[r2SCAN meta-GGA] Sr2Ni4Ga3 (Cmce): Sr 4d partial density of states at the Fermi level per eV per Sr atom = 0.35, Ni 3d partial density of states at the Fermi level per eV per Ni atom = 0.52, Ga 4s partial density of states at the Fermi level per eV per Ga atom = 0.054, Ga 4p partial density of states at the Fermi level per eV per Ga atom = 0.41
[r2SCAN meta-GGA] Mo2Co3Ga (P63/mmc): reflectance at 450 nm = 57 %, reflectance at 550 nm = 60 %, reflectance at 633 nm = 60 %, reflectance at 650 nm = 60 %
[r2SCAN meta-GGA] Sr2PtCuP2 (P-6m2): calculated SOC-corrected band gap = 0.00 eV
[r2SCAN meta-GGA] SrMgSn(PO4)2 (P-1): electron band mass = 2.30 m_0